We ran SevenNet-0 (machine-learned potential) on Bi(Nb) in Hf₃NbN₄ (R-3m) (1 in 4) and found that its substitution energy is 5.18 eV.
We ran DFT-LDA on Zn substituting for Ga (site 3 of 4) in Ga4AlPSb4 (R3m) (1 in 12) (remark: doubtful: it includes the strain energy of another functional's geometry) and found that its substitution energy is 0.38 eV.